Calculated properties

crystal & symmetry & system & functional & remark & result \\
\hline
hcp Ru & P63/mmc & Ta(Ru)–V(Ru), lowest-energy structure on the migration pathway & r²SCAN & a rival form or path lies close; the same calculation in PBEsol missed its lab check & lowest principal value of the elastic dipole (positive if it expands the crystal) -2.7 eV; middle principal value of the elastic dipole (positive if it expands the crystal) -1.1 eV; highest principal value of the elastic dipole (positive if it expands the crystal) 2.7 eV \\
zincite (ZnO) & - & point defect O(i), minimum-energy configuration at every charge state & DD-r2SCAN & not checked against measurements & relaxation volume (charge +1, Fermi level at the valence band top) 13.9 Å³; relaxation volume (charge +1, Fermi level at the conduction band bottom) 16.3 Å³; slope of the formation energy with tensile biaxial strain in the (001) plane (charge +1, Fermi level at the valence band top) -159 meV/%; slope of the formation energy with tensile strain under uniaxial stress along [100] (charge +1, Fermi level at the valence band top, minimum over orientations) -65 meV/%; slope of the formation energy with tensile strain under uniaxial stress along [100] (charge +1, Fermi level at the valence band top, maximum over orientations) -27 meV/% \\
the reaction SiH4* → SiH3* + H* on Si-terminated tetragonal MoSi2(112) precovered with 4.0 N(CH3)2 per nm² & - & 1.24 nm² cell & r2SCAN+rVV10//rev-vdW-DF2 & not checked against measurements; an adsorbed state may be short-lived & reaction energy (each species adsorbed separately) -0.49 eV \\
diamond cubic Si & Fd-3m & S(Si)–Cl(i), total magnetic moment 0 μB for q = +1 and 1 μB for q = 0 & r²SCAN & it has rearranged away from the named sites; such energies were too low in their lab check & vertical photoionization energy (electron release from charge 0) 0.52 eV; vertical emission energy if radiative (hole capture at charge 0) 0.25 eV \\